Formula & Case & Theory & Remark & Result \\
\hline
AlCl3 adsorbed on AlN(10-10) whose surface Al and N atoms each bind a single F and a single H, respectively & coverage 1.08 per nm², intact & r2SCAN+rVV10 & - & shortest bond from adsorbate Al to surface F 1.86 Å; shortest hydrogen bond (N-H···Cl, from the surface's H to the acceptor) 2.58 Å; largest change in Al-Cl bond length on adsorption 0.052 Å \\
AlMe2Cl adsorbed on α-cristobalite SiO2(101) with 4.9 F per nm² & undissociated, 0.61 molecules/nm² & r2SCAN+rVV10 & - & shortest bond from adsorbate Al to surface F 2.12 Å; largest change in Al-Cl bond length on adsorption 0.042 Å \\
AlMe3 adsorbed on fluorinated MgO(111), with 13.1 bridging F per nm² & undissociated, 1.09 molecules/nm² & r2SCAN+rVV10 & - & shortest bond from adsorbate Al to surface F 2.47 Å \\
AlCl3 adsorbed on fluorinated anatase TiO2(101), with 5.2 terminal F and 5.2 bridging F per nm² & coverage 0.86 per nm², intact & r2SCAN+rVV10 & - & shortest bond from adsorbate Al to surface F 1.85 Å; largest change in Al-Cl bond length on adsorption 0.046 Å \\
AlCl3 adsorbed on TiN(111), with a full layer of F in the places of the next N & coverage 1.08 per nm², intact & rev-vdW-DF2 & an idealized termination; at best metastable, as a reacted form is lower in r2SCAN+rVV10 & shortest bond from adsorbate Al to surface F 2.01 Å \\
AlMe2Cl adsorbed on β-Si3N4(0001) with 6.0 F and 6.0 NH per nm² & undissociated, 0.67 molecules/nm² & r2SCAN+rVV10 & - & shortest bond from adsorbate Al to surface F 1.97 Å; shortest hydrogen bond (N-H···Cl, from the surface's H to the acceptor) 2.59 Å; largest change in Al-Cl bond length on adsorption 0.059 Å \\